YBiO₂Se [Cmcm, #63] by r²SCAN -> mean atomic volume 18 Å³ per atom
MgZnSe₂ [Pna2₁, #33], (010)-oriented surface, 8.2 Å film by optB88-vdW (remark: doubtful: it includes the strain energy of another functional's geometry) -> surface energy σ 0.5 J/m²